1. LiAg3Ru2O6 (C2/m): DFT-r2SCAN root-mean-square displacement of Li along one axis at 0 K 0.088 Å, root-mean-square displacement of Ag along one axis at 0 K 0.040 Å, root-mean-square displacement of Ru along one axis at 0 K 0.032 Å, root-mean-square displacement of O along one axis at 0 K 0.054 Å
2. Re3As7 (No. 229): DFT-r2SCAN root-mean-square displacement of Re along one axis at 0 K 0.027 Å, root-mean-square displacement of As along one axis at 0 K 0.036 Å